Computed values

- H-covered Si(001)-2×1, reaction H* + H* → H2(g) (recombinative desorption) at the two atoms of one dimer (Si-H and C-H), 2.36 nm² cell: RPBE//r2SCAN+rVV10 (remark: not checked against measurements) reaction energy (to the separated products) 1.99 eV, reaction energy (to the adsorbed products, before desorption) 2.00 eV, desorption energy of the gaseous product -0.02 eV
- Ti(NH3)F2(ads) → Ti(NH3)F(ads) + F(ads) on TiN(100) with mixed N/Ti termination: rev-vdW-DF2 (remark: this method puts whole depositions too far uphill) reaction energy (each species adsorbed separately) 1.33 eV
- bare molybdenum(110), reaction MoO2Cl2 → MoO2Cl* + Cl* at a full inhibitor layer of ethanethiol (bound by EtSH → C2H5S* + ½ H2; 5.9 per nm²), 1.54 nm² periodic slab model: rev-vdW-DF2//r2SCAN+rVV10 (remark: not checked against measurements) reaction energy (from the separated reactants to the adsorbed products) -1.85 eV
- loss of one N(CH3)2 ligand from Al(N(CH3)2)2(acac)* to form Al(N(CH3)2)(acac)* and N(CH3)2* on the Al/Sc termination of Al3Sc(111), acac: acetylacetonate: optB88-vdW//rev-vdW-DF2 (remark: this method puts whole depositions too far uphill) reaction energy (each species adsorbed separately) -0.02 eV
- amorphous TiO2 with 4.1 OH/nm², reaction O-H* + Ru(EtCp)2 → O-Ru(EtCp)* + EtCpH (Ru(EtCp)2 = bis(ethylcyclopentadienyl)ruthenium) at a full inhibitor layer of 3-hexyne (bound by hexyne + H* → C6H11*; 2.7 per nm²), 1.46 nm² periodic slab model: optB88-vdW//r2SCAN+rVV10 (remark: not checked against measurements; one patch of a glass that a learned potential made; the separated products may be too high) reaction energy (from the separated reactants to the separated products) 1.84 eV
- bare ruthenium(0001), reaction Hf(MeCp)2Me(OMe) → C14H19HfO* + H* (by C-H scission; Hf(MeCp)2Me(OMe) = methoxo(methyl)bis(methylcyclopentadienyl)hafnium) at a full inhibitor layer of (dimethylamino)trimethylsilane (bound by SiMe3(NMe2) → SiC5H14N* + ½ H2; 1.9 per nm²), less one molecule per cell,, 1.57 nm² periodic slab model: r2SCAN+rVV10 (remark: not checked against measurements; other bonds change too; the inhibitors move aside, over an unknown barrier) reaction energy (from the separated reactants to the adsorbed products) -2.76 eV
- SiCl2F2_ad → SiClF2_ad + Cl_ad on RhSi(011) (MnP-type, Si-terminated, axes b < a < c): optB88-vdW//rev-vdW-DF2 (remark: not checked against measurements) reaction energy (each species adsorbed separately) -1.26 eV
- amorphous SiO2 with 4.1 OH/nm², reaction [CH3O3S]* + MoO2Cl2 → Cl* + [CH3O3S]MoO2Cl at a full inhibitor layer of methanesulfonic acid (bound by MeSO3H + OH* → CH3SO3* + H2O; 3.4 per nm²), 1.45 nm² periodic slab model: HSE06-D3(BJ)//r2SCAN+rVV10 (remark: not checked against measurements; one patch of a glass that a learned potential made; the slab has a lower form) reaction energy (from the separated reactants to the adsorbed products) -0.11 eV, reaction energy (from the separated reactants to the separated products) 0.72 eV
- bare C54-TiSi2(001) slab, reaction Hf(NO3)4 → HfN3O10* + NO2* (in which further bonds part too), 1.57 nm² periodic slab model: RPBE//r2SCAN+rVV10 (remark: not checked against measurements; a structure isn't fully relaxed; other bonds change too; the slab has a lower form) reaction energy (from the separated reactants to the adsorbed products, with the surface annealed) -7.04 eV
- bond cleavage in CHNH2* to yield NH2* and CH* on the Si-terminated TiSi(210) slab (bulk cell with b < c < a): RPBE//rev-vdW-DF2 (remark: not checked against measurements) reaction energy (each species adsorbed separately) -0.16 eV
- *SiF3CH3 → *SiF2CH3 + *F over Ir(111): RPBE//rev-vdW-DF2 (remark: not checked against measurements) reaction energy (each species adsorbed separately) 0.99 eV
- reaction acac* + HI* → Hacac* + I* on Rh(111), Hacac: acetylacetone (enol), acac: acetylacetonate: r2SCAN+rVV10//rev-vdW-DF2 (remark: not checked against measurements; the slab's lower magnetic state isn't used) reaction energy (each species adsorbed separately) -2.09 eV
- amorphous Si3N4 film surface with NH2 and NH site densities of 4.3 and 4.3 nm⁻², respectively, reaction NH2* + toluidine → C7H8N* + NH3 (toluidine = p-toluidine), 1.16 nm² periodic slab model: r2SCAN+rVV10 (remark: not checked against measurements; its edge-sharing tetrahedra may be unusually reactive; one patch of a glass that a learned potential made; the slab has a lower form) reaction energy (from the separated reactants to the adsorbed products) -0.78 eV, reaction energy (from the separated reactants to the separated products) -0.28 eV, desorption energy of the gaseous product 0.51 eV
- elementary step cyclo[C(CH2CH3)(SiCl)CHCHCHCH]* → cyclo[C(CH2CH3)(Si)CHCHCHCH]* + Cl* on the Ni/Si-terminated NiSi(111) surface: optB88-vdW//rev-vdW-DF2 (remark: not checked against measurements; the surface itself rearranges) reaction energy (each species adsorbed separately) -0.41 eV
- amorphous HfO2 with 6.7 OH/nm², reaction FC6H4NH2 → FC6H4NH2* (which only swaps a proton with the surface), 1.19 nm² periodic slab model: ωB97M-V//r2SCAN+rVV10 (remark: not checked against measurements; one patch of a glass that a learned potential made; other bonds change too; the step only swaps a proton, and leaves the molecule whole) reaction energy (from the separated reactants to the adsorbed products) -1.49 eV
- monoclinic ZrO2(-111), hydroxylated (4.5 bridging OH per nm²), reaction [C2H5O]* + Hf(NMe2)4 → NMe2* + [C2H5O]Hf(NMe2)3 (Hf(NMe2)4 = tetrakis(dimethylamido)hafnium) at a full inhibitor layer of ethanol (bound by EtOH + OH* → C2H5O* + H2O; 4.5 per nm²), less one molecule per cell,, 1.33 nm² periodic slab model: HSE06-D3(BJ)//r2SCAN+rVV10 (remark: not checked against measurements) reaction energy (from the separated reactants to the separated products) 1.93 eV